CdPO3 [R-3] by r2SCAN+rVV10 => formation energy from the elements -1.79 eV atom⁻¹
L10 NbIr by PBE => formation energy from the elements -0.54 eV atom⁻¹
monoclinic PdSi$_2$O$_6$ [C2/m] by r2SCAN+rVV10 => formation energy from the elements -2.12 eV atom⁻¹
orthorhombic LuPt$_2$Ga [Cmcm] by r²SCAN => formation energy from the elements -1.13 eV atom⁻¹